DFT results

- In2O3 in P-3m1: r2SCAN+D4 formation energy -1.74 eV per atom [observed: In2O3 (cubic, Ia-3): formation enthalpy -925.79 kJ/mol (298.15 K)]
- ordered In0.75Ga0.25As0.5Sb0.5 in P-4m2, (001)-plane biaxial strain: +1.5%, cell clamped out of plane: PET-OMAD-S (machine-learned potential) energy relative to the unstrained cell 4.337 meV/atom, mean in-plane stress, positive in tension 1.496 GPa
- Sn2LaKO6 in P4/mmm: GGA-PBE (remark: doubtful) hole mass (harmonic mean over directions) 2.161 m_e
- tetragonal zircon BiVO4 in I41/amd, +1.2% uniaxial strain along [110]: LDA mean electron effective mass 1.10 electron masses